Simulation summary

Compound	Symmetry	Case	Theory	Result
Nb4Al2CN	P-3m1	-	r2SCAN	lowest plasmon 18.80 eV; width of hyperbolic range 0.00 eV
N6Sr	Fddd	absolute temperature 300 K	r2SCAN	median free path (heat carriers) 12 nm; median speed (heat carriers) 2.3 km/s; median lifetime (heat carriers) 4.8 ps